Task: estimate the a mean-field microkinetic model on optB88-vdW//rev-vdW-DF2 (worse than guessing on published processes) result for thermal ALD, film: NbSi$_{2}$, starting surface: NbSi$_{2}$(10$\bar{1}$2), Si-terminated, pulse sequence: Nb(CH$_{3}$O)$_{5}$, SiH$_{2}$Cl$_{2}$ (doses: 10 Pa for 2 s then 100 Pa for 10 s, with 5 s purges) (remark: this model missed its lab check; growth from the precursor alone may be false; the model has no sink for the precursor's carbon, so any that stays limits growth; saturation is unsure, as dense layers rebuild the surface; no growth of NbSi2, with solid SiC favoured; that may be false, as this functional puts deposition too far uphill).
Answer: net Nb growth per cycle (100 °C) 0.00 atoms/nm² and net Si growth per cycle (100 °C) 0.00 atoms/nm²